Simulation summary

crystal  case  functional  remark  result
gas-phase ligand exchange Ir(hfac)(CO)2 + Si2H6 → IrH(CO)2 + CF3C(O)CHC(CF3)OSiH2SiH3  hfac: hexafluoroacetylacetonate  PW6B95-D3(BJ) on a saddle from the learned potential OrbMol-v2  not checked against measurements; DFT didn't confirm this saddle  relative electronic energy of the singlet TS for step 2 of 2 (separated reactants taken as zero) 95.4 kJ/mol
exchange reaction Co(CH2CHCH2)(CO)3(g) + BCl3(g) → CoCl(CO)3(g) + BCl2CH2CHCH2(g)  -  PW6B95-D3(BJ) on a saddle from the learned potential OrbMol-v2  not checked against measurements; DFT didn't confirm this saddle  triplet transition-state electronic energy versus separated reactants 84.6 kJ/mol
gas-phase ligand exchange Ir(EtCp)(cod) + AlCl3 → Ir(cod)Cl + Al(EtCp)Cl2  cod: 1,5-cyclooctadiene  PBE0-D3(BJ) on a saddle from the learned potential OrbMol-v2  not checked against measurements; DFT didn't confirm this saddle  relative electronic energy of the singlet TS for step 1 of 2 (separated reactants taken as zero) 6.1 kJ/mol
exchange reaction In(C2H5)2(CH3)(g) + Zn(C2H5)2(g) → In(C2H5)3(g) + Zn(C2H5)(CH3)(g)  -  ωB97M-V on a saddle from the learned potential OrbMol-v2  not checked against measurements; DFT didn't confirm this saddle  electronic energy of the singlet transition state relative to the separated reactants -33.2 kJ/mol
the gas-phase oxidative addition Cu(acac) + SiH4 → CuH(SiH3)(acac)  acac: acetylacetonate  ωB97M-V on a saddle from the learned potential OrbMol-v2  not checked against measurements; DFT didn't confirm this saddle  triplet-path energy of transition state 1 of 2 relative to the isolated reactants (electronic, no ZPE) 281.0 kJ/mol; triplet-path energy of transition state 2 of 2 relative to the isolated reactants (electronic, no ZPE) 275.0 kJ/mol
the gas-phase ligand exchange TiF4 + Ga(CH3)3 → Ti(CH3)F3 + Ga(CH3)2F  -  r2SCAN-D4 on a saddle from the learned potential OrbMol-v2  not checked against measurements; DFT didn't confirm this saddle  relative electronic energy of the singlet TS for step 2 of 2 (separated reactants taken as zero) -2.8 kJ/mol
exchange reaction SiCl(CH2CH3)(CH3)2(g) + Zn(C2H5)2(g) → SiCl(CH2CH3)2(CH3)(g) + Zn(C2H5)(CH3)(g)  -  r2SCAN-D4 on a saddle from the learned potential OrbMol-v2  not checked against measurements; DFT didn't confirm this saddle  electronic energy of the singlet transition state relative to the separated reactants 159.1 kJ/mol
the gas-phase ligand exchange Al(C2H5)(CH3)2 + Zn(C2H5)2 → Al(C2H5)2(CH3) + Zn(C2H5)(CH3)  -  r2SCAN-D4 on a saddle from the learned potential OrbMol-v2  not checked against measurements; DFT didn't confirm this saddle  electronic energy of the singlet transition state relative to the separated reactants -65.0 kJ/mol
oxidative addition reaction CoCl2 + N2H4 → Co(NH2)2Cl2 in the gas phase  -  PW6B95-D3(BJ) on a saddle from the learned potential OrbMol-v2  not checked against measurements; DFT didn't confirm this saddle  transition-state electronic energy relative to the separated reactants (quartet path, step 2 of 2) 87.4 kJ/mol; transition-state electronic energy relative to the separated reactants (sextet path) 374.7 kJ/mol
the gas-phase abstraction GeH4 + Br → GeH3 + HBr  -  PW6B95-D3(BJ) on a saddle from the learned potential OrbMol-v2  not checked against measurements; DFT didn't confirm this saddle  saddle-point electronic energy relative to the reactant asymptote on the doublet potential energy surface -27.2 kJ/mol
gas-phase Rh(hfac)(CO)2 + N2H4 ⟶ Rh(NH2NH)(CO)2 + Hhfac  Hhfac: hexafluoroacetylacetone (enol), hfac: hexafluoroacetylacetonate  PW6B95-D3(BJ) on a saddle from the learned potential OrbMol-v2  not checked against measurements; DFT didn't confirm this saddle  relative electronic energy of the singlet TS for step 2 of 2 (separated reactants taken as zero) 24.4 kJ/mol
gas-phase insertion Ru(CH3)Cp(CO)2 + SiF2 → Ru(SiF2CH3)Cp(CO)2  -  PBE0-D3(BJ) on a saddle from the learned potential OrbMol-v2  not checked against measurements; DFT didn't confirm this saddle  relative electronic energy of the singlet TS for step 2 of 2 (separated reactants taken as zero) 17.8 kJ/mol
gas-phase protolysis PtH2(CH3)Cp + H2 → PtH3Cp + CH4  -  r2SCAN-D4 on a saddle from the learned potential OrbMol-v2  not checked against measurements; DFT didn't confirm this saddle  electronic energy of the singlet transition state relative to the separated reactants 311.7 kJ/mol
gas-phase reaction of Ta((CH3)3CN)(N(CH3)2)3 with SiHCl3 giving Ta((CH3)3CN)(N(CH3)2)2(SiCl3) and HN(CH3)2  -  r2SCAN-D4 on a saddle from the learned potential OrbMol-v2  not checked against measurements; DFT didn't confirm this saddle  relative electronic energy of the singlet TS for step 2 of 2 (separated reactants taken as zero) 45.6 kJ/mol
gas-phase reaction Ti(N(CH3)2)4 + SiH3NHSiH3 → Ti(N(SiH3)2)(N(CH3)2)3 + HN(CH3)2  second reactant: a molecular model of an imide bridge; surface modeled: silicon nitride  ωB97M-V on a saddle from the learned potential OrbMol-v2  not checked against measurements; DFT didn't confirm this saddle  relative electronic energy of the singlet TS for step 1 of 2 (separated reactants taken as zero) 20.3 kJ/mol
oxidative addition reaction IrCl3 + Si2H6 → Ir(SiH3)2Cl3 in the gas phase  -  PBE0-D3(BJ) on a saddle from the learned potential OrbMol-v2  not checked against measurements; DFT didn't confirm this saddle; strong spin-orbit coupling is left out  electronic energy of the singlet transition state relative to the separated reactants -106.6 kJ/mol
gas-phase oxidative addition Rh(MeCp) + SiHCl3 → RhH(SiCl3)(MeCp)  -  PW6B95-D3(BJ) on a saddle from the learned potential OrbMol-v2  not checked against measurements; DFT didn't confirm this saddle  triplet-path energy of transition state 2 of 2 relative to the isolated reactants (electronic, no ZPE) -139.4 kJ/mol
gas-phase abstraction Rh(cod)Cp + Br → Rh(cyclo[CH2CH2CHCHCH2CHCHCH])Cp + HBr  cod: 1,5-cyclooctadiene  PW6B95-D3(BJ) on a saddle from the learned potential OrbMol-v2  not checked against measurements; DFT didn't confirm this saddle  saddle-point electronic energy relative to the reactant asymptote on the doublet potential energy surface -38.0 kJ/mol